Calculated properties

formula; theory; Ge-H distance to the leaving ligand in the reactant [Å]; total Wiberg-Mayer bond order to the leaving ligand; relaxed force constant of the bond that breaks [N/m]; Bader charge on the leaving ligand in the reactant [e]; electronic dissociation energy to unrelaxed fragments [kJ/mol]
gas-phase reaction GeH3F → GeH2F + H; PBE0-D3(BJ); 1.524; 0.94; 276; -0.33; 359